Simulation summary

Compound; Symmetry; Theory; net magnetization [μB per atom]
Ag12PbHg6Ge5S24; P1; r²SCANh; 0.0
YBiSc₂B₄O₁₂; P1; r2SCAN meta-GGA; 0.0
IrScLaSrSiO₃; P4/nmm; r2SCAN meta-GGA; 0.0
Ba₈Cu₄BO₃₂As₆Cl; Pm; r²SCAN+U; 0.0
Cd₈MgTeS₈; P3̄1m; r2SCAN meta-GGA; 0.0
Cu₄LaCa; Imm2; r2SCAN meta-GGA; 0.0
GaNi₃Y₂; R3̄m; r2SCAN meta-GGA; 0.0
ZnCl₂; P3̄m1; r2SCAN meta-GGA; 0.0
Sr3Sn2O7; Cmc21; r2SCAN meta-GGA; 0.0
W₂Na₂O₇; P2₁/c; r2SCAN meta-GGA; 0.0
Ba2Sr3O(O2)4; C2/m; r2SCAN meta-GGA; 0.0
Zn₉Pt₁₆Mg₂₄; R3m; r2SCAN meta-GGA; 0.0